[AM05] HfMo₅ intermetallic in #65: electronic density of states near the Fermi level (within about 0.2 eV) = 0.463 states/eV per atom
[LDA] CrIr₇ intermetallic in #225, +1.5% biaxial strain parallel to (111) (remark: doubtful): volume = 13.8 Å^3/atom
[M06] Cu3N in Pm-3m, +1.8% shear strain between [001] and [110]: calculated direct band gap = 2.514 eV [experimental value: Cu3N (Pm-3m): smallest direct gap = 1.9 eV (direct Tauc gap, N-rich film sputtered in N2+Ar at 5.0 Pa, surface oxidised, transmission)]
[PBEsol] HfPtIn in P-62m: electronic density of states near the Fermi level (within about 0.2 eV) = 0.281 states/eV per atom
[PET-OMAD-S (machine-learned potential)] scandium tungsten oxide ScWO₄ in #65: bulk modulus B = 208 GPa
[PBEsol] Al₂CoCuIr₂Ti₂ in #115, ferromagnetic alignment: lattice parameter a = 4.235 angstrom, c-axis length = 6.007 angstrom, density ρ = 10.12 g/cc, average nearest-neighbour interatomic distance = 2.588 angstrom
[PBEsol] tin sulfide SnS₂, two-dimensional crystal: electron affinity (EA) = 5.23 eV
[PBEsol] barium lanthanum tantalum oxide Ba₂LaTaO₆ in #12, +1% axial strain in the [100] direction: volume = 15.9 Å^3/atom
[r2SCAN+rVV10] α-SnSe in Pnma: maximum first-shell bond length around selenium = 2.776 angstrom
[revTPSS] ordered In₀.₇₅Ga₀.₂₅As₀.₅Sb₀.₅ in #38, ε_biax = +2% in the (010) plane, all other strains zero: calculated bandgap energy = 0.00 eV
[r2SCAN-L] Nb₂Mn₃Al intermetallic in #123, constrained to the V₂Mn₃Al lattice: calculated bandgap energy = 0.00 eV
[rev-vdW-DF2] SnSc2Te4 in R3m: density ρ = 5.602 g/cc, average nearest-neighbour interatomic distance = 2.900 angstrom, lattice parameter a = 4.136 angstrom, c-axis length = 43.16 angstrom, smallest separation between any tin atom and another atom = 2.930 angstrom